DFT results

low-density a-InGaZnO<sub>4</sub> model with ρ = 5.24 g·cm⁻³, Ga atom (bonded to 4 O; 3.24 Å from the defect) at an O vacancy holding one H (charge +1; as H on metal; the missing O was bonded to 1 In and 2 Zn; nearest metals Zn at 1.8 Å, In at 2.2 Å, Zn at 2.9 Å, Ga at 3.1 Å and Ga at 3.2 Å) by DFT (r2SCAN) (remark: such values missed their lab check; a learned potential made the glass) → quadrupole coupling C_Q of ⁷¹Ga -13.0 MHz, field-gradient asymmetry η 0.66
α-cristobalite SiO2(101) with 4.9 single silanols per nm², reaction O-SiHCl2* + NH3 → O-SiHCl(NH2)* + HCl (co-reactant's ligand exchange; following O-H* + SiHCl3 → O-SiHCl2* + HCl; the grafted Si is bonded to one O of the surface), 1.63 nm² cell by RPBE//r2SCAN+rVV10 (remark: r2SCAN+rVV10 missed its lab check on barriers) → activation barrier (from the adsorbed state) 0.35 eV, transition-state energy (relative to the separated reactants) 0.24 eV, reverse barrier (from the adsorbed state) 0.11 eV, overall barrier (largest rise from any state to a later one, desorption included) 0.67 eV
a-Ga-Zn-O (cation ratio Ga:Zn = 2:1), Zn atom (neighbours O at 1.94, 1.95 and 2.00 Å; nearest metal Ga at 2.94 Å; 2.58 Å from the defect) at an O vacancy (charge +1; the missing O was bonded to 2 Ga and 2 Zn; nearest metals Ga at 2.2 Å, Ga at 2.3 Å, Zn at 2.4 Å, Zn at 2.6 Å and Ga at 3.5 Å) by DFT (r2SCAN) (remark: not checked against measurements; a learned potential made the glass; the isotropic part lacks core polarization; this form is never the stable one in HSE06) → isotropic ⁶⁷Zn hyperfine coupling 80.6 MHz, principal ⁶⁷Zn hyperfine value (smallest in size) 73.8 MHz, principal ⁶⁷Zn hyperfine value (middle in size) 76.1 MHz, principal ⁶⁷Zn hyperfine value (largest in size) 92.0 MHz
ligand redistribution Rh(CH<sub>2</sub>CHCH<sub>2</sub>)<sub>3</sub>(g) + BCl<sub>3</sub>(g) → Rh(CH<sub>2</sub>CHCH<sub>2</sub>)<sub>2</sub>Cl(g) + BCl<sub>2</sub>CH<sub>2</sub>CHCH<sub>2</sub>(g) by ωB97X-D3(BJ) → reaction entropy at 298 K and 1 bar 53.6 J/(mol K), zero-point contribution to the reaction enthalpy -2.7 kJ/mol
LuAl<sub>3</sub> [Pm-3m], N<sub>i</sub> defect by LAK + defect scattering theory (remark: not checked against measurements) → residual resistivity in the dilute limit 15.9 μΩ cm per at.%
Si(100) 2×1 with both atoms of every dimer bearing one H, etch step (*Ge)2(*SiH)SiH + HCl(g) → (*Ge)2SiHCl + *SiH2 (HCl breaking the Si-Si dimer bond; Ge in place of two of the site's Si neighbours), 1.18 nm² supercell by transition-state theory on HSE06-D3(BJ)//r2SCAN+rVV10 (remark: r2SCAN+rVV10 missed its lab check on barriers) → log10 of the rate of crossing the barrier in s⁻¹ (from the gas at 1 Torr, per free site, 25 °C) -17.6, log10 of the rate of crossing the barrier in s⁻¹ (from the gas at 1 Torr, per free site, 250 °C) -8.7, log10 of the rate of crossing the barrier in s⁻¹ (from the gas at 1 Torr, per free site, 600 °C) -3.9, log10 of the rate constant of crossing the barrier in s⁻¹ (from the adsorbed state, 25 °C) -11.5, log10 of the rate constant of crossing the barrier in s⁻¹ (from the adsorbed state, 250 °C) -1.7
a free-standing (111) film of 5 cation layers cut from polar orthorhombic (Pca21) ZrO2, polar axis c, with 1 H2O taken up on each face per 46 Å² cell by r2SCAN+rVV10 (remark: this method missed its lab check; includes the effect of the field from its faces' net charge; it may have no barrier to the lower form; only metastable) → energy change from the bare film (per H2O taken up, negative if favorable) -1.669 eV
amorphous Si3N4 with 4.3 NH2 and 4.3 NH per nm², H2 adsorbed on a full inhibitor layer of trichloro(propyl)silane (bound by Si(nPr)Cl3 + H* → SiC3H7Cl2* + HCl; 2.6 per nm²), 1.16 nm² cell by optB88-vdW//r2SCAN+rVV10 (remark: r2SCAN+rVV10 missed its lab check on layers' densities and losses; one patch of a glass that a learned potential made; the slab has a lower form) → molecular adsorption energy (negative if bound) -0.08 eV
interstitial O in amorphous In2O3, at a site where it rests at charge 0 as a peroxide ion, with O bonded to In at 2.18 Å, In at 2.49 Å, In at 2.54 Å, and O bonded to In at 2.11 Å, In at 2.36 Å, In at 2.45 Å, Fermi level at the conduction band minimum, against ½O2 by HISS (remark: a learned potential made the glass; not checked against measurements, and a related check on crystals missed; one site in one model) → formation energy (charge 0) 1.02 eV, formation energy (charge -2) -1.89 eV
gas-phase reaction Si(CH3)3(N(CH3)2) + cyclo[NHSiH2NHSiH2] → Si(CH3)3(cyclo[NSiH2NHSiH2]) + HN(CH3)2, second reactant: a molecular model of a silazane ring of two Si; surface modeled: silicon nitride by PBE0-D3(BJ)//ωB97X-D3(BJ) (remark: not checked against measurements; a structure keeps a stray imaginary mode) → reaction enthalpy at 298 K -30.4 kJ/mol
wurtzite-type AlN with indium substituted on 33.3% of the cation sites, (0001) film, +1% biaxial strain, one Al<sub>32</sub>In<sub>16</sub>N<sub>48</sub> SQS by DFT (PBEsol) (remark: not checked against measurements) → lattice constant a 3.279 Å, lattice constant c 5.203 Å
TiBr<sub>4</sub>* → TiBr<sub>3</sub>* + Br* on Si-terminated C54-TiSi<sub>2</sub>(111) with 10.3 Cl/nm² preadsorbed, supercell area of 1.36 nm² by RPBE//rev-vdW-DF2 (remark: the layer has a lower arrangement that the search missed; the saddle has no imaginary mode on a rigid slab; the surface itself rearranges; counts from the reactant's rearranged layer; the top may be too high, as its layer is in a higher form than the reactant's; may include a further rebuilding of the surface; it binds differently on the clean surface) → energy of the transition state less that on the clean surface, both relative to the gas 1.39 eV
a-HfO<sub>2</sub> (6.7 OH/nm²), reaction O-H* + HfCl4 → O-HfCl3* + HCl at a full inhibitor layer of ethanethiol (bound by EtSH + OH* → C2H5S* + H2O; 3.3 per nm²), less one molecule per cell,, surface cell area 1.19 nm² by r2SCAN+rVV10 (remark: not checked against measurements; one patch of a glass that a learned potential made) → transition-state energy (relative to the separated reactants) -0.47 eV, activation barrier (from the adsorbed state) 1.61 eV, shift of the transition-state energy by the inhibitor (inhibited less uninhibited surface, each at its best site) 1.18 eV, reaction energy (from the separated reactants to the separated products) -0.41 eV
sinoite (disilicon dinitride oxide), C<sub>N</sub>-V<sub>O</sub> complex, charge +1, atom: Si with 1 C at 1.67 Å and 2 N at 1.68 Å, 1.7 Å from the defect by r2SCAN ΔSCF (remark: such values missed their lab check; the frozen core may make Si's shifts 10 to 20% too large) → core-level Si 2p binding-energy shift (relative to the perfect crystal) -0.48 eV, initial-state part of the Si 2p shift (relative to the perfect crystal) -0.07 eV, final-state (screening) part of the Si 2p shift (relative to the perfect crystal) -0.41 eV
Mo(CO)(ads) → Mo(ads) + CO(ads) on Mo(110) by optB88-vdW//rev-vdW-DF2 (remark: this method puts whole depositions too far uphill) → reaction energy (each species adsorbed separately) 0.16 eV
a-In-Ga-O (cation ratio In:Ga = 3:1), In atom (bonded to 6 O; 2.36 Å from the defect) at an O vacancy (charge +2; the missing O was bonded to 4 In and 1 Ga; nearest metals Ga at 2.2 Å, In at 2.2 Å, In at 2.4 Å, In at 2.5 Å and In at 2.6 Å) by DFT (r2SCAN) (remark: not checked against measurements; a learned potential made the glass; includes a lasting rearrangement of the glass; without the cell's charged background, about 0.2 eV higher per unit of positive charge; with the core hole its sign may differ) → initial-state In 1s binding-energy shift (relative to its element's mean in the defect-free film) 0.27 eV, initial-state In 1s binding-energy shift (relative to the same atom without the defect) 0.30 eV